Calculated properties

With r2SCAN-D4//ωB97X-D3(BJ), we obtain for the gas-phase dissociation InH3(SMe2) → InH2(SMe2) + H (remark: not checked against measurements) a bond dissociation energy at 0 K of 3.01 eV.
Calculations on MoCl5 adsorbed on a full inhibitor layer of 2,2,6,6-tetramethyl-3,5-heptanedione (enol) (bound by Hthd + NH2* → C11H19O2* + NH3; 1.7 per nm²), less one molecule per cell, on NH2/NH-terminated amorphous Si3N4 (4.3 NH2/nm², 4.3 NH/nm²) (surface cell area 1.16 nm², p = 10 Pa) with transition-state theory on r2SCAN+rVV10 (remark: not checked against measurements; one patch of a glass that a learned potential made; the adsorbed precursor is ionized, so this holds only at about one per cell; the reference layer relaxed to a lower form; the slab has a lower form; with estimated vibrations) yield a log10 of the equilibrium fractional coverage by the intact molecule, ignoring reactions (400 °C) of -5.0.